r²SCAN+D3(BJ)-ATM run on LiNaCsF3 (I4mm) (remark: doubtful: the cell and its end members may not have kept one structure) finished: energy of mixing from CsNa2F3 and CsLi2F3 in the Immm structure = 9.26 meV/atom